Crystal & Symmetry & Functional & Interband contribution to ε$_{2}$ at 3 eV & Interband contribution to ε$_{2}$ at 5 eV \\
\hline
orthorhombic ScCuIn & Pmma & DFT (r2SCAN) & 13 & 8.0 \\